Computed values

At the r2SCAN+rVV10 level, ordered SnSe₁.₅S₀.₅ (space group Pm) (at 300 K) shows a frequency at which the normalised accumulated lattice thermal conductivity for 100 nm crystallites reaches 50% of 64 cm⁻¹ and a frequency at which the normalised accumulated lattice thermal conductivity for 100 nm crystallites reaches 90% of 111 cm⁻¹.

At the r2SCAN meta-GGA level, SrAl₂Ge₂O₈ (space group P-3) (at 300 K) shows a frequency at which the normalised accumulated lattice thermal conductivity for 100 nm crystallites reaches 50% of 78 cm⁻¹ and a frequency at which the normalised accumulated lattice thermal conductivity for 100 nm crystallites reaches 90% of 252 cm⁻¹.

At the r2SCAN meta-GGA level, BaAuO₂ (space group C2/m) (at 300 K) shows a frequency at which the normalised accumulated lattice thermal conductivity for 100 nm crystallites reaches 50% of 66 cm⁻¹ and a frequency at which the normalised accumulated lattice thermal conductivity for 100 nm crystallites reaches 90% of 328 cm⁻¹.

At the r2SCAN+rVV10 level, GeSeS (space group P2₁/c) (at 600 K) shows a frequency at which the normalised accumulated lattice thermal conductivity for 100 nm crystallites reaches 50% of 38 cm⁻¹ and a frequency at which the normalised accumulated lattice thermal conductivity for 100 nm crystallites reaches 90% of 125 cm⁻¹.

At the r2SCAN meta-GGA level, BaGa₁₂O₁₉ (space group P6₃mc) (at 600 K) shows a frequency at which the normalised accumulated lattice thermal conductivity for 100 nm crystallites reaches 50% of 93 cm⁻¹ and a frequency at which the normalised accumulated lattice thermal conductivity for 100 nm crystallites reaches 90% of 262 cm⁻¹.

At the r2SCAN meta-GGA level, SrGa₂S₄ (space group I422) (at 300 K) shows a frequency at which the normalised accumulated lattice thermal conductivity for 100 nm crystallites reaches 50% of 83 cm⁻¹ and a frequency at which the normalised accumulated lattice thermal conductivity for 100 nm crystallites reaches 90% of 163 cm⁻¹.

At the r2SCAN meta-GGA level, CoU2S5 (space group C2/c) (at 300 K) shows a frequency at which the normalised accumulated lattice thermal conductivity for 100 nm crystallites reaches 50% of 41 cm⁻¹ and a frequency at which the normalised accumulated lattice thermal conductivity for 100 nm crystallites reaches 90% of 188 cm⁻¹.

According to r2SCAN+rVV10, Ba₃GaS₄Br (space group Pnma) (at 300 K) has a frequency at which the normalised accumulated lattice thermal conductivity for 100 nm crystallites reaches 50% of 35 cm⁻¹ and a frequency at which the normalised accumulated lattice thermal conductivity for 100 nm crystallites reaches 90% of 109 cm⁻¹.